[LAK] SnSi2 in P6/mmm (remark: doubtful: it includes the strain energy of another functional's geometry): total energy with respect to the I-4m2 structure = 615.4 meV per atom
[GFN1-xTB (tight binding)] SnGe in P63mc: total energy with respect to the I-4m2 structure = 153.6 meV per atom
[MACE-MPA-0 (machine-learned potential)] low cristobalite (SiO2): total energy with respect to the I-4m2 structure = -27.75 meV per atom
[LDA (VWN)] zinc-blende SiGe in F-43m (remark: doubtful: it includes the strain energy of another functional's geometry): total energy with respect to the I-4m2 structure = -228.2 meV per atom
[DFT (PBE)] HfZrO4 in I41/a (remark: doubtful: it includes the strain energy of another functional's geometry): total energy with respect to the I-4m2 structure = 25.84 meV per atom
[GFN1-xTB (tight binding)] SiSn in Pm-3m: total energy with respect to the I-4m2 structure = 67.53 meV per atom
[PET-OMAD-S (machine-learned potential)] PbSi in Pm-3m: total energy with respect to the I-4m2 structure = 10.41 meV per atom
[PET-OMAD-S (machine-learned potential)] GeSb2Se4 in R-3m (remark: doubtful: it includes the strain energy of another functional's geometry): total energy with respect to the I-4m2 structure = 97.75 meV per atom